First-principles data

Calculations on one CH4 molecule in SiO$_{2}$ in the amorphous state (static, min.-energy site, 1 cell, d(center–nearest atom) = 3.24 Å in pristine glass, min. contact d(H···O) = 2.65 Å) with r2SCAN+rVV10 (remark: a learned potential made the glass) yield a net molecular charge (Bader) of 0.01 e, a bond length (maximum over the molecule's bonds) of 1.092 angstrom, a largest shift in position of a host atom of 0.05 angstrom and an energy cost of deforming the glass of 0.00 eV.